Calculated properties

formula; symmetry; functional; result
Y8P3NSe3; R-3m; r2SCAN meta-GGA; g(E_F) 0.50 per eV per atom
SrNiAl₄; #63; r2SCAN meta-GGA; "avg. Bader vol. (Sr) 17.6 Å³; avg. Bader vol. (Ni) 28.1 Å³; avg. Bader vol. (Al) 16.5 Å³"